With r2SCAN meta-GGA, we obtain for SrBe<sub>2</sub>Si<sub>2</sub>O<sub>7</sub> in Pmn2<sub>1</sub>, orthorhombic a V/N of 10.7 A^3/atom. Calculations on TaCoAs (tantalum cobalt arsenide) in Pnma, orthorhombic with r2SCAN meta-GGA yield a V/N of 13.8 A^3/atom. Calculations on Mo2AlB2 in P4/mbm with DFT (PBEsol) yield a V/N of 10.7 A^3/atom. Calculations on TlBiCl<sub>6</sub> (thallium bismuth chloride) in C2/m, monoclinic with vdW-DF3-opt2 yield a V/N of 28.3 A^3/atom.